Computed values

SevenNet-l3i5 (machine-learned potential) predicts that rhombohedral In6AlAs6P [R3m] has a lowest optical phonon at the zone centre (negative if imaginary) of 24.88 cm⁻¹.

DFT-HSE06 predicts that monoclinic Sn6H18F2N2Pd [C2/m] (under 6 GPa) has a calculated smallest direct gap of 2.888 eV.

DFT-r2SCAN predicts that tetragonal MgCd6ZnS8 [P-42m] has a volume of 24.3 Å³ per atom.

PET-OMAD-S (machine-learned potential) gives tetragonal CdSn4Se5 [I4/m] a lowest optical phonon at the zone centre (negative if imaginary) of 27.48 cm⁻¹.

DFT-r2SCAN gives hexagonal ZrCo6P4 [P-6m2] (-1.2% (10-10) biaxial strain) a calculated band gap of 0.00 eV.

DFT-HSE06 gives rhombohedral PbMgSSe [R-3m] a volume of 23.3 Å³ per atom.

DFT (LDA) gives tetragonal Mn2Pd3Al [P4mm] (nonmagnetic calculation) a density of states within about 0.4 eV of the Fermi level of 1.435 states/eV per atom.

DFT-PBEsol gives orthorhombic La2Pd2Ag [Cmmm] (-3% (001) biaxial strain) a density of states within about 0.2 eV of the Fermi level of 0.683 states/eV per atom, an energy relative to the unstrained cell of 16.90 meV/atom and a mean in-plane stress, positive in tension of -3.882 GPa.